{"compound": "isolated W adatom on a 1T-HfS2 monolayer", "method": "r²SCAN+rVV10", "shortest distance to an S atom at the transition state of the lowest-barrier hop [Å]": 2.31, "height above the topmost atom of the clean surface at the saddle point of the lowest-barrier hop [Å]": -0.01, "net Bader charge at the saddle point of the lowest-energy hopping path [e]": 0.62, "absolute value of the Hirshfeld-projected spin moment on the adatom, easiest-hop TS [Bohr magnetons]": 0.00}